DFT results

| Compound | Space group | Case | Functional | Surface energy [J/m^2] |
|---|---|---|---|---|
| trigonal TaCrN (tantalum chromium nitride) | P31m | (101̄0)-oriented surface, 4.4 Å thick layer | GGA-PBEsol | 2.77 |
| cubic CuInSn intermetallic | F4̄3m | (110)-oriented surface, 8.9 Å thick layer | PET-OMAD-S (machine-learned potential) | 0.68 |
| monoclinic BaTiS₄ (barium titanium sulfide) | C2/c | (001)-oriented surface, 11.1 Å thick layer | PET-MAD-S 1.6 (machine-learned potential) | 0.30 |
| tetragonal Ta₂NbGa₂ intermetallic | P4/mbm | (100)-oriented surface, 13.7 Å thick layer | r2SCAN meta-GGA | 2.85 |
| tetragonal NbRuCu intermetallic | I4mm | (110)-oriented surface, 11.4 Å thick layer | r2SCAN+D3(BJ)-ATM | 2.39 |
| ZrTa2C3 | I4/mmm | (001) surface, 13.5 Å film | r2SCAN meta-GGA | 1.75 |
| half-Heusler TaIrGe(110) surface | - | 12.6 Å thick layer | r2SCAN meta-GGA | 2.60 |
| orthorhombic Ru₃Ga₂Al intermetallic | Cmmm | (010)-oriented surface, 19.0 Å thick layer | r2SCAN+SOC | 1.91 |